DFT results

CHOH(a) → HCO(a) + H(a) on the Al-terminated (110) face of Al3Ta by harmonic transition-state theory on rev-vdW-DF2 (remark: this method missed its lab check on barriers; a lower minimum than the products' lies just after the saddle) => log₁₀(k_−1/s⁻¹), reverse step, per site with θ = 1 for each reacting adsorbate, T = 300 °C 3.7